DFT results

Mg substituting for Ga at the Pt(110)/β-Ga2O3(100) interface, 1.89 x 10^14 cm^-2 by r2SCAN meta-GGA (remark: the reference site may not be converged; a lone dopant may differ; an idealized interface; this method failed its lab check on Si and Ge) => segregation energy E_seg from the β-Ga2O3 bulk to the interface -1.41 eV
NiSi0.5Ge0.5(10-1) contact on Si0.5Ge0.5(111) with P at the Ge or Si site of the interface, 0.94 x 10^14 cm^-2 by r2SCAN meta-GGA (remark: an idealized interface; this method failed its lab check) => interfacial segregation energy relative to bulk Si0.5Ge0.5 -1.39 eV, interfacial segregation energy relative to bulk NiSi0.5Ge0.5 -0.69 eV, electron Schottky barrier height shift, doped minus undoped 0.01 eV
Ge in place of Ga at the interface of Au(001) on GaAs(001), 1.56×10¹⁴ per cm² by r2SCAN meta-GGA (remark: the reference site may not be converged; an idealized interface; this method failed its lab check on Si and Ge) => interfacial segregation energy relative to bulk GaAs -0.93 eV
substitutional Zn on Ge or Si sites at the Si0.5Ge0.5/Si(110) interface, 0.6 x 10^14 cm^-2 by r2SCAN meta-GGA (remark: the alloy is an ordered stand-in) => segregation energy from bulk Si -0.47 eV, interfacial segregation energy relative to bulk Si0.5Ge0.5 0.03 eV
chlorine interstitial at the NiGe(101)/Ge(111) interface, 1.79 x 10^14 cm^-2 by r2SCAN meta-GGA (remark: another sort of site lies lower; a lone dopant may differ; an idealized interface; this method failed its lab check) => segregation energy from bulk Ge -2.55 eV, interfacial segregation energy relative to bulk NiGe -3.88 eV, impurity energy in bulk NiGe relative to bulk germanium 1.33 eV
C substituting for Ge at the interface between GaAs and the Ge(001) substrate, 1.55 x 10^14 cm^-2 by r2SCAN meta-GGA => segregation energy from bulk Ge -0.33 eV, band offset shift (GaAs − Ge) 0.07 eV
P substituting for Si at the Si(001)/SiO2 interface (graded model), 1.69 x 10^14 cm^-2 by r2SCAN meta-GGA (remark: an idealized interface; this method failed its lab check) => segregation energy from bulk Si -0.16 eV
substitutional N on the C site at the TiC(111)/4H-SiC(000-1) interface, 0.76 x 10^14 cm^-2 by r2SCAN meta-GGA (remark: an idealized interface; this method failed its lab check on Si and Ge) => segregation energy E_seg referenced to 4H-SiC bulk (negative = favors interface) -1.73 eV, interfacial segregation energy relative to bulk TiC 0.62 eV, electron Schottky barrier height shift, doped minus undoped 0.00 eV